DFT results

Compound, Symmetry, System, Method, Result
potassium sodium oxide KNaO, "P4/nmm, #129", -, r2SCAN+rVV10, elongation of the Wulff polyhedron 1; flatness of the Wulff polyhedron 1.27; area-weighted mean surface energy from the Wulff construction 0.50 J m⁻²; 5 nm particle formation energy -1.237 eV/atom; particle sphericity from the Wulff construction 0.903
Ba17SrCa9O27, P3m1, -, PBE0, net magnetization 0.0 μB/atom
La2Pd2Ge, C2/c, compare: mixture, PBEsol, volume V from the PBE functional revised for solids (PBEsol) 21.82 Å^3/atom; energy of formation ΔE_f (GGA-PBEsol) -0.866 eV/atom
Nb-Cu-Al compound Nb₂CuAl₃, "R3̄m, #166", -, r2SCAN, formation energy from the elements -0.5 eV/atom